Simulation summary

HSE06 run on Ni2Rh4Ti2B (I4/mmm, no. 139), vanadium at the Ti position, site fraction 1/8 finished: substitution energy = 1.70 eV
PET-OMat-S+D3(BJ) (machine-learned potential) run on PdZrSi (Pnma, no. 62), Ta at the Zr position, site fraction 1/8 finished: substitution energy = 1.12 eV
BEEF-vdW run on UN2 (Fm-3m), O substituting for N, 1 in 32 (remark: doubtful) finished: substitution energy = -3.22 eV
MS0 run on IrGe4 (P3121, no. 152), Sn at the Ge position (site 2 of 3), site fraction 1/24 (remark: doubtful: it includes the strain energy of another functional's geometry) finished: substitution energy = 0.19 eV
PBEsol run on ordered HgS0.25Se0.75 (Pmn21, no. 31), P at the Se position (site 2 of 2), site fraction 1/12 finished: substitution energy = 1.20 eV
SCAN run on Si8C7Ge (Amm2, no. 38), N at the C position (site 1 of 4), site fraction 1/14 (remark: doubtful: it includes the strain energy of another functional's geometry) finished: substitution energy = -0.35 eV
PBEsol+D3(BJ) run on Ga2Al4AsSb5 (P3m1), Si substituting for Al (site 2 of 4), 1 in 16 (remark: doubtful: it includes the strain energy of another functional's geometry) finished: substitution energy = 1.13 eV
HSE06 run on Al6AgCa (P4/mmm, no. 123), Ge at the Al position (4-fold site), site fraction 1/24 finished: substitution energy = 0.45 eV
HSE06 run on MoVNb2 (F-43m, no. 216), Hf at the vanadium position, site fraction 1/8 finished: substitution energy = 0.58 eV
SevenNet-l3i5 (machine-learned potential) run on LaCO (C2/m, no. 12), As at the C position, site fraction 1/8 finished: substitution energy = 1.70 eV
r2SCAN run on ordered CdSe0.625Te0.375 (Pm, no. 6), Sb at the Se position (site 1 of 5), site fraction 1/10 finished: substitution energy = 2.32 eV
MACE-MPA-0 (machine-learned potential) run on AgInSe2 (R-3m), Sn substituting for In, 1 in 7 finished: substitution energy = 0.20 eV
r2SCAN run on rock-salt tin monoselenide (Fm-3m, no. 225), Si at the Se position, site fraction 1/16 (remark: doubtful) finished: substitution energy = 2.24 eV
LDA run on rhombohedral LAO, Hg at the Al position, site fraction 1/14 (remark: doubtful: it includes the strain energy of another functional's geometry) finished: substitution energy = 11.50 eV
r2SCAN run on AlTa2C MAX phase (P63/mmc, no. 194), Cu at the Al position, site fraction 1/8 finished: substitution energy = 1.14 eV
r2SCAN run on MoW2Ta2 (R-3m, no. 166), Hf at the W position, site fraction 1/14 finished: substitution energy = 0.66 eV